- Cs₃Sb₇ (cesium antimonide) [No. 161]: r2SCAN+rVV10 formation enthalpy -0.4 eV atom⁻¹
- GdBiSc₂O₆ (gadolinium bismuth scandium oxide) [No. 31]: r2SCAN ρ_calc 7.16 g cm⁻³, ΔE vs. competing phases 28 meV per atom, cohesive energy (E_coh) 6.31 eV atom⁻¹